[HSE06 (partly with r2SCAN force constants) + T-matrix and Boltzmann transport] 4H-SiC, chlorine incorporated on the carbon sublattice (Cl_C), 4H polytype, C(h) site, q = +3, no phonon-carrier scattering, directionally averaged (remark: the same calculation in r2SCAN missed its lab check on dopants that give free carriers; the defect's scattering is probably a little low; from a small supercell, whose images affect the defect strongly): threshold defect concentration (lowering the lattice thermal conductivity at 300 K by 10%) = 5.5e+18 cm⁻³, threshold defect concentration (lowering the lattice thermal conductivity at 300 K by 50%) = 1.1e+20 cm⁻³